Computed values

According to DFT (r2SCAN), Al-site Ge in HgGaAlTe4 (space group I-4, No. 82) (1 in 5) has a total spin magnetic moment of the cell of 1 μB and a highest spin moment of any atom of 0.111 μB.

According to BLYP, AuCu5Sn6 (11-20) (space group P-31m, No. 162) (7.2 Å film) has an electronic density of states near the Fermi level (within about 0.2 eV) of 0.516 states/eV per atom.

At the r²SCAN+rVV10 level, Ni-site Hf in ε-FeSi-type NiSi (1 in 16) shows an electronic density of states near the Fermi level (within about 0.4 eV) of 0.314 states/eV per atom.

At the hybrid DFT (HSE06) level, Co-site Cd in L10 CoPt (space group P4/mmm, No. 123) (1 in 16) (remark: doubtful: the cells may be in different spin or electronic states, so their differences needn't come from the stated change) shows an electronic density of states near the Fermi level (within about 0.4 eV) of 0.367 states/eV per atom, a DOS spin polarization near EF of -41.84 %, a total spin magnetic moment of the cell of 37.78 μB and a highest spin moment of any atom of 2.438 μB.

According to hybrid DFT (HSE06), As substituting for Ge in Pt4GeSi (space group P4/mmm) (1 in 4) has an electronic density of states near the Fermi level (within about 0.4 eV) of 0.213 states/eV per atom.

At the DFT (LDA) level, MgAu6Ge (space group P4/mmm, No. 123) shows an electronic density of states near the Fermi level (within about 0.4 eV) of 0.366 states/eV per atom.

According to DFT (r2SCAN), a neutral Co-on-Al antisite in ScCoPdAl (space group F-43m) (32-atom cell, from the pure elements) has an energy of formation of 2.06 eV.

At the hybrid DFT (HSE06) level, K2TlPO4 (space group Imm2, No. 44) shows a mean atomic volume of 17.7 A^3/atom.